crystal; symmetry; system; theory; remark; result
single In-for-Al substitution 2.1 Å under the mixed Al–Ni termination of NiAl(110); -; -; RPBE on rescaled rev-vdW-DF2 geometries; the same calculation in rev-vdW-DF2 missed its lab check on pure metals; "reaction energy of In-for-Al substitution by InH3 gas, with 3/2 H2(g) and solid Al as by-products -0.06 eV; impurity segregation energy, E(this site) − E(same site type 4.2 Å deep) 0.06 eV"
gas-phase reaction ZnCl(NHEt) → ZnCl + NHEt; -; -; ωB97M-V//PBE0-D3(BJ); not checked against measurements; "bond dissociation enthalpy at 298 K 309.4 kJ/mol; reaction Gibbs free energy at 298 K and 1 bar 264 kJ/mol; reaction Gibbs free energy at 500 K and 1 bar 231 kJ/mol; reaction Gibbs free energy at 700 K and 1 bar 198 kJ/mol"
bare Mo(110); -; Cl atom (bonded to 3 Mo of the surface) of adsorbed atomic Cl, coverage 0.89 per nm²; RPBE ΔSCF on r2SCAN+rVV10 geometries; -; Fermi-referenced Cl 2p3/2 XPS binding energy calibrated to a single measured peak 199.40 eV
gas-phase dissociation ZrCl3(StBu)⁺ → ZrCl3 + StBu⁺ (rearranged); -; -; ωB97M-V//ωB97X-D3(BJ); not checked against measurements; dissociation energy (T = 0 K) 0.99 eV
single Li adatom on a free-standing pristine 1H-MoS2 monolayer; -; -; HSE06+rVV10 on r2SCAN+rVV10 geometries; the same calculation in r2SCAN+rVV10 missed its lab check; "E_ads at the most favorable site, referenced to the isolated atom, positive for binding 1.93 eV; transition-state energy for penetration relative to the free atom 2.01 eV"
tetragonal P42/nmc HfO2 co-doped with Y on 6.25% of cation sites and F on 3.12% of anion sites; -; relaxed lattice parameters and positions (zero stress), one Hf30Y2O62F2 SQS, no configurational averaging; DFT-PBEsol; "not checked against measurements; the tetragonal cell is distorted, and is tetragonal only on average"; "shortest pseudocubic lattice parameter 5.086 angstrom; intermediate axis length of the pseudocubic unit cell 5.086 angstrom; largest pseudocubic lattice parameter 5.179 angstrom"
gas-phase dissociative electron attachment e⁻ + SnMe2(CF3) → SnMe(CF3)⁻ + CH3; -; -; r2SCAN-D4//ωB97X-D3(BJ); not checked against measurements; thermodynamic threshold (T = 0 K) -0.03 eV
non-polar orthorhombic (Pbcn) HfO2 with Ce on 6.25% of the cation sites, with the dopants filling adjacent cation planes in turn, normal to the polar phase's c axis; -; fully relaxed Hf30Ce2O64 supercell; DFT-PBEsol; not checked against measurements; relative energy with respect to the ferroelectric Pca2_1 phase 61.8 meV per formula unit
periclase (MgO); -; Ti_Mg defect; DD-RSH-CAM; "less sure for a partly filled d or f shell; the host's gap may be too wide; this method missed its lab check"; "(2+/+) level relative to the valence band maximum 4.04 eV; (2+/+) level's depth below the conduction band minimum 4.49 eV; (+/0) level relative to the valence band maximum 6.23 eV; (+/0) level's depth below the conduction band minimum 2.29 eV"
amorphous oxide with a metal composition of In:Ga:Zn = 3:1:1; -; "O atom (bonded to 3 In; to 4 In without the defect; 2.84 Å from the defect) at an O vacancy holding one H (charge +1; as H on metal; the missing O was bonded to 1 In and 3 Zn; nearest metals Zn at 2.0 Å, Zn at 2.1 Å, Zn at 2.4 Å, In at 2.5 Å and In at 3.0 Å)"; LAK on r2SCAN geometries; "such values missed their lab check; a learned potential made the glass"; ¹⁷O C_Q 4.08 MHz
Y_Hf–V_O pair at the 180° domain wall lying in the (100) plane of the polar o-phase (Pca2₁) of Hf0.5Zr0.5O2; -; tetragonal pattern maintained, in-register polar layers, cation planes alternating along the c axis, defect charge +1, sites (0, 0, 0) and (0.25, -0.25, 0.25) in nonpolar parent coordinates, O site with CN = 3, DW area per defect 51 Å²; HSE06 on r2SCAN+rVV10 geometries; "not checked against measurements; the defect changes its form as the wall passes; uncorrected for its images' field, which can attract the wall"; absolute difference in defect energy between the two domains 0.126 eV
the reaction Rh(C2H4)(Cp)* → Rh(C2H4)* + (Cp)* on Si-terminated MnP-type RhSi(011) (axes b < a < c); -; -; RPBE//rev-vdW-DF2; "the barrier may be far too high, as the path may not begin at the reactant's lowest pose; DFT didn't follow the whole path"; reaction barrier measured from the adsorbed reactant 0.64 eV
4H-SiC; No. 186; Ni_C defect, Wyckoff site 2a, coordination number 4 with Si ligands, mean distance 1.89 Å, each chemical potential equal to the energy per atom of the pure element; hybrid DFT (HSE06); "a hybrid suits this metal reservoir poorly; not checked against measurements"; formation energy at the VBM for charge state -2 10.97 eV
ZnTe; No. 216; B_i defect; DD-RSH-CAM; this charge state isn't settled; "d_min(B–Te), q = +3 2.17 angstrom; d_min(B–Zn), q = +1 1.96 angstrom; d_min(B–Zn), q = 0 2.09 angstrom; d_min(B–Zn), q = -1 2.03 angstrom; d_min(B–Zn), q = -3 2.02 angstrom"
gaseous SiH2F(NsBu2); -; name: (di-sec-butylamino)fluorosilane; PBE0-D3(BJ)//ωB97X-D3(BJ); not checked against measurements; "vertical ionization energy 8.26 eV; IE_ad 7.79 eV"
Ti on the Al sublattice at the Σ5 (310)[001] symmetric tilt GB of θ-phase CuAl2; -; 0.91 nm² per solute atom; RPBE; not checked against measurements; Rice-Wang change in work of separation per solute atom, solute at its most stable site on either fracture surface (negative if embrittling) 0.41 eV